DFT results

DFT-r2SCAN gives an H atom (neighbours Zn at 1.60 Å (which has 3 O), Zn at 1.86 Å (4 O); nearest O at 2.54 and 2.59 Å) at an O vacancy holding one H (charge 0; as H on metal; the missing O was bonded to 4 Zn; nearest metals Zn at 1.9 Å, Zn at 1.9 Å, Zn at 1.9 Å, Zn at 2.7 Å and Zn at 2.9 Å) in amorphous gallium-zinc oxide (1:5 Ga:Zn) (remark: not checked against measurements; a learned potential made the glass; it may ionize in a larger cell; this form is never the stable one in HSE06) an isotropic hyperfine constant A_iso of ¹H of 88 MHz, a ¹H HFCC (smallest-magnitude principal component) of 83.7 MHz, an intermediate-magnitude principal value of the ¹H hyperfine tensor of 84.2 MHz and a principal value of A(¹H) with the largest magnitude of 96.0 MHz.
rev-vdW-DF2 gives the reaction AlHCl2* → AlCl2* + H* on Ni(111) (remark: this method missed its lab check; the saddle is mainly another motion than the bond's breaking) an activation barrier relative to the adsorbed reactant of 0.17 eV and a saddle-point energy with respect to the gaseous reactant of -1.56 eV.
rev-vdW-DF2 gives the reaction Co(CH3CH(CH2)NC(CH3)NCH(CH3)CH3)(iPr-amd)* → Co(iPr-amd)* + CH3CH(CH2)NC(CH3)NCH(CH3)CH3* on Co/Si-terminated CoSi(100) (iPr-amd: N,N'-diisopropylacetamidinate) (remark: this method missed its lab check; the barrier may be far too high, as the path may not begin at the reactant's lowest pose; an earlier saddle may be higher; no saddle was found on the path) a barrier along the proposed path, relative to the adsorbed reactant of 0.79 eV.
HISS + one-dimensional multiphonon theory with HSE06 coupling predicts that Li substituting for In in bixbyite In2O3 (on the In site with 6 O neighbours at a mean 2.19 Å, net spin 1 μB at charge -1 and 0 μB at charge -2) (remark: one charge is never the lowest (negative U); other routes probably dominate; such values missed their lab check badly, and real capture can be far faster) has a direct MPE electron capture cross section at room temperature (initial charge -1) of 7.1e-19 cm².
rev-vdW-DF2//r2SCAN+rVV10 gives the reaction NH2(g) + H* → NH3(g) (abstraction by a radical) at a surface Al atom on H-precovered AlN(0001) (H on three top atoms in four, 1.00 nm² cell) (remark: r2SCAN+rVV10 missed its lab check on barriers; no saddle was found) an energetic span of the reaction path, desorption included (largest rise from any state to a later one) of 2.43 eV.
r2SCAN+rVV10 predicts that H2S on clean MgO(100) (coverage 0.71 per nm², intact) (remark: not checked against measurements; at best metastable, as a reacted form is lower in r2SCAN+rVV10) has a ΔE_ads (negative means binding) of -0.39 eV.
PBE0-D3(BJ)//ωB97X-D3(BJ) gives the gas-phase reaction HfCp2Cl2 + Si(OH)(CH3)(OSiH3)2 → Hf(OSi(CH3)(OSiH3)2)Cp2Cl + HCl (second reactant: a molecular model of a silanol beside a methyl; surface modeled: a low-k organosilicate) (remark: not checked against measurements) an enthalpy of reaction at 298 K of 2.0 kJ/mol.
LAK on r2SCAN geometries gives an In atom (neighbours O at 2.06, 2.12, 2.14 and 2.16 Å; nearest metal Zn at 2.89 Å; 1.74 Å from the defect) with the most spin in its sphere at an O vacancy (charge +1; the missing O was bonded to 1 In, 1 Ga and 1 Zn; nearest metals In at 1.7 Å, Zn at 1.9 Å, Ga at 2.7 Å, Zn at 2.9 Å and Zn at 3.6 Å) in InGaZnO4 (amorphous, low density, 4.75 g/cm³) (remark: not checked against measurements; a learned potential made the glass; the isotropic part lacks core polarization; this form is never the stable one in HSE06) a ¹¹⁵In hyperfine tensor average (Axx + Ayy + Azz)/3 of 2044 MHz, a ¹¹⁵In A-tensor principal value (smallest by absolute value) of 1960 MHz, a middle eigenvalue of the In-115 hyperfine matrix (ordered by magnitude) of 1968 MHz and a principal value of A(¹¹⁵In) with the largest magnitude of 2204 MHz.
r2SCAN + harmonic transition-state theory predicts that an O vacancy near the interface of amorphous HfO2 on amorphous InGaZn4O7 (6.6 Å into the amorphous InGaZn4O7 from interface 2, total charge +1, reaction: H in the O vacancy → the vacancy + H on a nearby anion) (remark: one path at one site in one model; an end point may not be fully relaxed; the products have a lower arrangement; only H's modes are counted; no tunnelling; not checked against measurements) has a kr,H/kr,D at 125 °C of 5.4 and a kr,H/kr,D at 400 °C of 2.8.
DFT-r2SCAN gives slip on (001) with slip vector [1-10] in tetragonal NbP (I4_1md, No. 109) (between atomic planes 1.91 Å apart) a magnitude of the slip vector of 4.724 angstrom.
rev-vdW-DF2 gives trisilylamine adsorbed on bare Ru(0001) (coverage 0.99 per nm², reacted: split into Si3NH6 (on Ru) and 3 × H (on Ru), 3 Si-H bonds opened) (remark: the same calculation in r2SCAN+rVV10 missed its lab check) an E_ads for reactive adsorption from the gas phase (negative if exothermic) of -7.30 eV.
HSE06 on r2SCAN geometries predicts that an O atom (bonded to 2 In and 2 Zn; 2.89 Å from the defect) at an O vacancy (charge 0; the missing O was bonded to 1 In and 3 Zn; nearest metals Zn at 1.4 Å, Zn at 1.8 Å, Zn at 1.9 Å, In at 2.3 Å and Zn at 3.0 Å) in amorphous In-Zn oxide (In:Zn = 1:1) (remark: such values missed their lab check; a learned potential made the glass) has a C_Q(¹⁷O) of -2.39 MHz.